Crystal  System  Theory  Remark  Result
Cl interstitial in amorphous In-Ga-Zn-O (In:Ga:Zn = 2:1:1)  mean over sites, Fermi level at the conduction band minimum, against ½Cl2  DD-PBE0  a learned potential made the glass; not checked against measurements  charged-state formation energy (q = -1) -1.11 eV
N-doped amorphous Ga-Zn-O (one N_O, Ga:Zn = 1:2)  at an O site originally bonded to Ga at 1.92 Å, Zn at 1.96 Å, Zn at 1.99 Å, Zn at 2.09 Å, Fermi level at the conduction band minimum, against ½N2 and ½O2  DD-PBE0  a learned potential made the glass; not checked against measurements, and a related check on crystals missed; a single hole may be bound too weakly; one site in one model  charged-state formation energy (q = 0) 4.72 eV